First-principles data

| formula | symmetry | theory | remark | ΔEf [eV per atom] |
|---|---|---|---|---|
| Y₂MgAl | P4/mmm | rSCAN | - | -0.33 |
| Zr₂TiZn | P4₂/mmc | GGA-PBEsol | - | -0.10 |
| ScRhSi | P-62m | LDA | doubtful: it includes the strain energy of another functional's geometry | -1.14 |
| ZrPt₂S₅Se | P3m1 | rVV10 | - | -0.85 |
| ZrWAg | P4/nmm | SG4 | - | -0.02 |
| BaAg2F8 | I422 | r²SCAN | - | -2.05 |
| Ba₃HfZr₂O₉ | P-3m1 | LAK | doubtful: it includes the strain energy of another functional's geometry | -3.69 |
| TaMoN | P4/nmm | optPBE-vdW | - | -0.83 |